compound  case  functional  remark  NQCC C_Q for ¹⁷O [MHz]
amorphous Ga-Zn oxide (Ga:Zn = 1:2)  O atom (bonded to 1 Ga and 3 Zn; 2.56 Å from the defect) at an O vacancy holding two H (charge +2; as one H on metal and a hydroxyl; the missing O was bonded to 1 Ga and 3 Zn; nearest metals Ga at 1.7 Å, Zn at 2.3 Å, Zn at 2.8 Å, Zn at 3.0 Å and Zn at 3.4 Å)  HSE06 on r²SCAN geometries  such values missed their lab check; a learned potential made the glass  -2.71